Crystal	Space group	Case	Theory	Remark	Surface formation energy [J m-2]
(100)-oriented orthorhombic Al1 As1 O4 surface	Cmmm, orthorhombic	film thickness 9.0 Å	HSE12	doubtful: it includes the strain energy of another functional's geometry	2.9